DFT results

Within r²SCAN+rVV10, a Cl atom (in Cl4Nb; bonded to Nb) of reacted NbCl5 (split into Cl4Nb (on Ir and O) and Cl (on Ir)) on Ir(111)-(2×2) with 0.25 ML of O in fcc sites (at a coverage of 0.98/nm²) (remark: other products may be lower) is found to have a Cl-Nb bond distance of 2.32 angstrom and a vertical position with respect to the top non-H surface atom prior to adsorption of 3.4 angstrom.